compound, symmetry, theory, result
S4Se3SiY8, #166, DFT (r2SCAN), resistivity times mean free path along worst axis 25.8 ×10⁻¹⁶ Ω m²
GaNi2Rh, #119, DFT (r2SCAN), resistivity times mean free path along worst axis 13.5 ×10⁻¹⁶ Ω m²; spin polarisation of current 76 %
Si6Ta5V5, #38, DFT (r2SCAN), resistivity times mean free path along worst axis 45.6 ×10⁻¹⁶ Ω m²; spin polarisation of current -22 %
Sr2CuTiSe5, Cmc21, DFT (r2SCAN), resistivity times mean free path along worst axis 187 ×10⁻¹⁶ Ω m²